Simulation summary

When a Ga atom (bonded to 4 O; 3.70 Å from the defect) at an O vacancy holding two H (charge 0; as two H on metals; the missing O was bonded to 3 Ga; nearest metals Ga at 1.9 Å, Ga at 2.3 Å, Ga at 2.7 Å, Ga at 3.0 Å and Ga at 3.3 Å) in amorphous InGaO_x (In/Ga = 1/2) is calculated with r2SCAN meta-GGA (remark: such values missed their lab check; a learned potential made the glass; includes a lasting rearrangement of the glass), the quadrupole coupling C_Q of ⁷¹Ga is -14.0 MHz and the field-gradient asymmetry η is 0.41. We ran HSE06 on r2SCAN+rVV10 geometries on wurtzite AlN with 8.33% Zn and 8.33% Hf on the cation sublattice ((0001) film at 0% biaxial strain, one quasi-random Al40Zn4Hf4N48 cell, uniform polarization reversal through the layered hexagonal structure) (remark: not checked against measurements) and found that its switching barrier is 358.6 meV per formula unit. When the pre-reactive complex for the protonolysis reaction Hf(OH)₃I + H₂O → Hf(OH)₄ + HI in the gas phase (singlet) is calculated with ωB97X-D3(BJ), the H-I distance (bond that the reaction forms) is 2.88 Å and the H-I Mayer bond order (bond that the reaction forms) is 0.03. When molybdenum at an interstitial site in hexagonal GaN (in the lowest form on its migration path) is calculated with DFT (PBEsol) (remark: a rival form or path lies close; the supercell may bias an open shell's anisotropy; not checked against measurements), the lowest principal value of the elastic dipole (positive if it expands the crystal) (charge +2, Fermi level at the valence band top) is 14.7 eV, the middle principal value of the elastic dipole (positive if it expands the crystal) (charge +2, Fermi level at the valence band top) is 22.9 eV and the highest principal value of the elastic dipole (positive if it expands the crystal) (charge +2, Fermi level at the valence band top) is 27.8 eV.